Computed values

With DFT-PBEsol, we obtain for monoclinic GeSi5N8 (#6) an orientationally averaged effective hole mass (harmonic average) of 1.030 m₀.

Calculations on orthorhombic Li6Cl5I (#65) with HSE06@PBE yield a calculated VBM–CBM gap of 6.63 eV.

Calculations on hexagonal AuCuSn2 (#187) with DFT-PBE yield an a-axis length of 4.310 Å, a unit-cell edge length c of 10.71 Å, a density ρ of 9.596 g/cm^3, an average nearest-neighbor distance ⟨dNN⟩ of 2.687 Å, a smallest first-neighbour distance of copper of 2.481 Å and a maximum first-shell bond length around copper of 2.780 Å.

With DFT-PBE, we obtain for orthorhombic TaVSe5 (#65) a mean atomic volume of 37.9 Å³ per atom.